Compound	Symmetry	Case	Theory	Remark	Result
YRu3Si2	P6/mmm	-	GGA-PBEsol	-	density of states within about 0.2 eV of the Fermi energy 0.935 states/eV per atom
L12 Fe3Ni	Pm-3m	-	GGA-PBEsol	-	density of states within about 0.2 eV of the Fermi energy 1.429 states/eV per atom; spin polarization near the Fermi level 15.72 %; largest local magnetic moment (spin contribution) 1.860 μB
beryllium	P6$_{3}$/mmc, No. 194	-	GGA-PBE	-	density of states within about 0.2 eV of the Fermi energy 0.055 states/eV per atom
BaSrHgAs$_{2}$	P3m1, No. 156	+4.5% axial strain in the [1-100] direction	r2SCAN meta-GGA	doubtful	density of states within about 0.2 eV of the Fermi energy 0.094 states/eV per atom
GaAl$_{2}$	P-3m1, No. 164	-	GGA-PBE	-	density of states within about 0.2 eV of the Fermi energy 0.376 states/eV per atom; avg. Fermi velocity v$_{F}$ 13.63 10⁵ m/s
selenium	C2/m, No. 12	P = 1 GPa	PBE+D3	doubtful	density of states within about 0.2 eV of the Fermi energy 0.252 states/eV per atom
Mn$_{3}$GaP	Pm-3m, No. 221	-	GGA-PBEsol	not the ground state	density of states within about 0.2 eV of the Fermi energy 0.971 states/eV per atom; spin polarization near the Fermi level -28.64 %; largest local magnetic moment (spin contribution) 3.125 μB
ScMn$_{2}$Sb$_{2}$	P-3m1, No. 164	+2.4% (0001) biaxial strain	PW91	-	density of states within about 0.2 eV of the Fermi energy 0.828 states/eV per atom; largest local magnetic moment (spin contribution) 3.311 μB
Er$_{2}$CuAl$_{3}$	R-3m, No. 166	+0.8% axial strain in the [0001] direction	DFT-LDA	-	density of states within about 0.2 eV of the Fermi energy 3.934 states/eV per atom; spin polarization near the Fermi level -86.33 %; largest local magnetic moment (spin contribution) 2.398 μB; energy difference ΔE with respect to the unstrained lattice 0.383 meV per atom; uniaxial stress (+ tensile, − compressive) 0.963 GPa
RuCoSi$_{4}$	P4/mmm, No. 123	-	GGA-PBEsol	-	density of states within about 0.2 eV of the Fermi energy 0.410 states/eV per atom
HgZn$_{2}$Se$_{3}$	Immm, No. 71	P = 7.5 GPa	GGA-PBE	-	density of states within about 0.2 eV of the Fermi energy 0.346 states/eV per atom
B2 IrAl	Pm-3m	at 2 GPa	vdW-DF-C09	doubtful	density of states within about 0.2 eV of the Fermi energy 0.276 states/eV per atom
palladium monogermanide	P2$_{1}$3, No. 198	-	GGA-PBE	-	density of states within about 0.2 eV of the Fermi energy 0.322 states/eV per atom
TiSnSe$_{4}$	-	atomically thin sheet, biaxial strain ε$_{∥}$ = +1.2%	LDA (VWN)	doubtful	density of states within about 0.2 eV of the Fermi energy 0.245 states/eV per atom
PbSnO$_{2}$Se	I4mm, No. 107	P = 9 GPa	rev-vdW-DF2	-	density of states within about 0.2 eV of the Fermi energy 0.300 states/eV per atom
BaAs$_{2}$	P6/mmm, No. 191	same cell size and shape as BaSi$_{2}$	GGA-PBE	-	density of states within about 0.2 eV of the Fermi energy 0.323 states/eV per atom
TaWN$_{2}$	P3m1, No. 156	-1.6% (0001) biaxial strain	r²SCAN+rVV10	-	density of states within about 0.2 eV of the Fermi energy 0.588 states/eV per atom
Zn$_{2}$C	Pnnm, No. 58	-	PBEsol+D3(BJ)	-	density of states within about 0.2 eV of the Fermi energy 0.102 states/eV per atom
Pb$_{2}$CdSeTe$_{2}$	I4mm, No. 107	-	GGA-PBE	doubtful	density of states within about 0.2 eV of the Fermi energy 0.070 states/eV per atom
Pb$_{2}$FeCoO$_{6}$	Fm-3m, No. 225	P = 8 GPa	vdW-DF-cx	-	density of states within about 0.2 eV of the Fermi energy 0.582 states/eV per atom; spin polarization near the Fermi level -9.67 %; largest local magnetic moment (spin contribution) 2.467 μB
CoCu$_{2}$Ni	Cm, No. 8	same cell size and shape as CoPt$_{2}$Ni	LDA (VWN)	-	density of states within about 0.2 eV of the Fermi energy 1.130 states/eV per atom; avg. Fermi velocity v$_{F}$ 2.277 10⁵ m/s; spin polarization near the Fermi level -64.60 %; largest local magnetic moment (spin contribution) 1.736 μB
AuCuO$_{2}$	R-3m, No. 166	-	PW91	-	density of states within about 0.2 eV of the Fermi energy 0.501 states/eV per atom; avg. Fermi velocity v$_{F}$ 3.229 10⁵ m/s
VCr$_{3}$Si$_{4}$	R3, No. 146	-	PW91	-	density of states within about 0.2 eV of the Fermi energy 0.951 states/eV per atom
YSnPBr	R3m, No. 160	-	rVV10	-	density of states within about 0.2 eV of the Fermi energy 0.717 states/eV per atom; avg. Fermi velocity v$_{F}$ 2.943 10⁵ m/s